First-principles data

HfB2 [P6/mmm, #191], Bi diffusion by exchange with a vacancy, Hf-site substitutional–vacancy pair, vacancy also on the Hf site
functional: DFT (r2SCAN)
remark: this method missed its lab check; may not be converged with the cell's size; an upper bound
activation energy of diffusion at a fixed vacancy concentration: 5.32 eV

Ti2N [P42/mnm, #136], Nb diffusion by exchange with a vacancy, Ti-site substitutional–vacancy pair, vacancy also on the Ti site
functional: optB86b-vdW on r2SCAN geometries
remark: the same calculation in r2SCAN missed its lab check
activation energy of diffusion at a fixed vacancy concentration: 2.56 eV

ScAl [Pm-3m], Bi migration by the vacancy mechanism, on Al's site, paired with a vacancy of Al
functional: optB86b-vdW on r2SCAN geometries
remark: the same calculation in r2SCAN missed its lab check; the whole cell distorts, so it may depend on the cell's size; an upper bound
activation energy of diffusion at a fixed vacancy concentration: 2.08 eV

ZrSi2 [Cmcm, #63], Cr diffusion by exchange with a vacancy, replacing Zr, paired with a vacancy on the Zr sublattice, axis lengths c < a < b
functional: DFT (r2SCAN)
remark: this method missed its lab check; may not be converged with the cell's size; an upper bound
activation energy of diffusion at a fixed vacancy concentration: 3.99 eV

Nb4N3 [I4/mmm, #139], Fe diffusion by exchange with a vacancy, Nb-site substitutional–vacancy pair, vacancy also on the Nb site
functional: optB86b-vdW on r2SCAN geometries
remark: the same calculation in r2SCAN missed its lab check
activation energy of diffusion at a fixed vacancy concentration: 3.07 eV

TaSi2 [P6222, #180], Sn diffusion by exchange with a vacancy, Si-site substitutional–vacancy pair, vacancy also on the Si site
functional: optB86b-vdW on r2SCAN geometries
remark: the same calculation in r2SCAN missed its lab check
activation energy of diffusion at a fixed vacancy concentration: 0.51 eV

AlTiN2 [I41/amd, #141], Os diffusion by exchange with a vacancy, atomically ordered alloy, impurity substituting for nitrogen and paired with a vacant nitrogen site
functional: RPBE on r2SCAN geometries
remark: the same calculation in r2SCAN missed its lab check
activation energy of diffusion at a fixed vacancy concentration: 2.02 eV

Mo2C [Pbcn, #60], vanadium diffusion by exchange with a vacancy, on the Mo site, paired with a V_Mo, axes a < c < b
functional: optB86b-vdW on r2SCAN geometries
remark: the same calculation in r2SCAN missed its lab check; a structure wasn't relaxed in its final electronic state
activation energy of diffusion at a fixed vacancy concentration: 2.52 eV

TaN [P-6m2, #187], Bi diffusion by exchange with a vacancy, Ta-site substitutional–vacancy pair, vacancy also on the Ta site
functional: optB86b-vdW on r2SCAN geometries
remark: the same calculation in r2SCAN missed its lab check; a structure wasn't relaxed in its final electronic state
activation energy of diffusion at a fixed vacancy concentration: 3.00 eV

AlV2C [P63/mmc, #194], Ir diffusion by exchange with a vacancy, Al-site substitutional–vacancy pair, vacancy also on the Al site
functional: PBEsol on r2SCAN geometries
remark: the same calculation in r2SCAN missed its lab check
activation energy of diffusion at a fixed vacancy concentration: 1.20 eV

MoN [Pnma], Ta migration by the vacancy mechanism, on Mo's site, paired with a vacancy of Mo, axes b < c < a
functional: DFT (r2SCAN)
remark: this method missed its lab check; the perfect host can distort, which makes this less sure; a lower path may be missing
activation energy of diffusion at a fixed vacancy concentration: 2.64 eV

Ti2CN [I41/amd, #141], Ir diffusion by exchange with a vacancy, atomically ordered alloy, impurity substituting for titanium and paired with a vacant titanium site
functional: RPBE on r2SCAN geometries
remark: the same calculation in r2SCAN missed its lab check
activation energy of diffusion at a fixed vacancy concentration: 3.39 eV